DFT results

Sc2AlN3 (C2/m), C2/m order with 39% unlike pairs by PET-OMAD-S+D3(BJ) (machine-learned potential) → formation energy -1.91 eV atom⁻¹
BAl3Sb4 (No. 115) by DFT-LDA → Hill shear modulus 34.03 GPa, VRH Young's modulus 86.80 GPa, C11 113.5 GPa, C12 28.20 GPa, C13 47.46 GPa
ordered PbS0.8Se0.2 (No. 12) by r2SCAN meta-GGA → calculated minimum vertical band gap 0.755 eV
ZnSiPBi (No. 160), at 2 GPa by AM05 → volume per atom 23.6 Å³ per atom